Computed values

| Compound | Space group | System | Theory | Result | expt. |
|---|---|---|---|---|---|
| CdTe | Pnma | - | HSE06 | unit-cell parameter a 7.521 Å; lattice parameter b 4.814 Å; unit-cell parameter c 8.045 Å; ρ_calc 5.474 g/cm3; mean nearest-neighbour distance 2.814 Å; minimum atomic pair distance r_min 2.814 Å | CdTe (F-43m): density 5.85 g/cm³ (polycrystal, hot-pressed) |
| SrMgZn | P-6m2, hexagonal | - | r2SCAN | unit-cell parameter a 4.844 Å; unit-cell parameter c 4.326 Å | - |
| Ag2ZnGeS4 | Pmn21 | Sb substituting for Zn, 1 in 4 | r2SCAN | unit-cell parameter a 7.791 Å; lattice parameter b 6.930 Å; unit-cell parameter c 6.514 Å; average distance from the dopant site to its 4 nearest neighbors 2.721 Å; per-atom volume change ΔV/V0 2.402 % | - |
| Rb2NaHgF6 | Fm-3m, cubic | indium-on-mercury substitution (In_Hg), 1 in every 4 substituted | r2SCAN | unit-cell parameter a 8.748 Å; average distance from the dopant site to its 6 nearest neighbors 2.082 Å; per-atom volume change ΔV/V0 -0.938 % | - |
| BaPtSi3 | I4mm, tetragonal | palladium-on-platinum substitution (Pd_Pt), 1 in every 5 substituted | r2SCAN | unit-cell parameter a 4.428 Å; unit-cell parameter c 10.09 Å; average distance from the dopant site to its 5 nearest neighbors 2.523 Å; per-atom volume change ΔV/V0 0.256 % | - |
| Ba2SrIn | P4mm, tetragonal | calcium-on-barium substitution (Ca_Ba) (12-fold site), 1 in every 16 substituted | r2SCAN | unit-cell parameter a 4.206 Å; unit-cell parameter c 11.09 Å; average distance from the dopant site to its 12 nearest neighbors 4.430 Å; per-atom volume change ΔV/V0 -1.456 % | - |
| W2VSnS8 | Cm | Ta substituting for W (site 1 of 2), 1 in 4 | rVV10 | unit-cell parameter a 24.88 Å; lattice parameter b 3.330 Å; unit-cell parameter c 6.002 Å; average distance from the dopant site to its 6 nearest neighbors 2.502 Å; per-atom volume change ΔV/V0 1.292 % | - |
| VMo6 | C2/m | - | PBEsol | unit-cell parameter a 7.607 Å; lattice parameter b 4.388 Å; unit-cell parameter c 6.766 Å; ρ_calc 9.946 g/cm3; mean nearest-neighbour distance 2.664 Å; average distance d_avg from Mo to the 8 nearest atoms 2.689 Å | - |
| Nb7Mo | I4/mmm, tetragonal | - | r2SCAN | unit-cell parameter a 4.631 Å; unit-cell parameter c 13.18 Å; ρ_calc 8.771 g/cm3; mean nearest-neighbour distance 2.830 Å; minimum atomic pair distance r_min 2.822 Å | - |
| Hf2Si | I4/mcm, tetragonal | nickel-on-hafnium substitution (Ni_Hf), with 6.25% nickel | r2SCAN | unit-cell parameter a 6.487 Å; unit-cell parameter c 5.181 Å; average distance from the dopant site to its 15 nearest neighbors 3.127 Å; per-atom volume change ΔV/V0 -1.963 % | - |
| delta-WN | P-6m2 | Co substituting for W, 1 in 18 | r2SCAN | unit-cell parameter a 2.846 Å; unit-cell parameter c 2.888 Å; average distance from the dopant site to its 6 nearest neighbors 2.256 Å; per-atom volume change ΔV/V0 -0.515 % | - |
| Y3NiAl3 | P-1, triclinic | gold-on-nickel substitution (Au_Ni), 1 in every 4 substituted | PBEsol | unit-cell parameter a 4.255 Å; lattice parameter b 5.810 Å; unit-cell parameter c 13.65 Å; average distance from the dopant site to its 8 nearest neighbors 2.867 Å; per-atom volume change ΔV/V0 2.865 % | - |